Calculated properties

With r2SCAN shifted to the HSE06 gap, we obtain for K2Na2Sb2F10·3H2O [Cmcm, no. 63] an onset of direct absorption at 1 per μm of 6.20 eV, a calculated onset above band gap of 0.14 eV, an onset of direct absorption at 10 per μm of 6.31 eV, a direct absorption at 589 nm of 0.00 per μm and an efficiency of an ideal solar cell 0.5 μm thick by direct absorption of 0.0 %.
With DFT (r2SCAN), we obtain for Ga2Ir7Sr3 [R-3m, no. 166] an energy of formation of -0.47 eV per atom.
With DFT (r2SCAN), we obtain for NaYPu2S4 [P2/m] a volume of 22.4 Å³ per atom.
Calculations on Rh2TiIn [Fm-3m] with DFT (r2SCAN) yield a plasma frequency of 3.65 eV, a rms Fermi velocity of 3.08 ×10⁵ m/s and a resistivity times mean free path of 12.2 ×10⁻¹⁶ Ω m².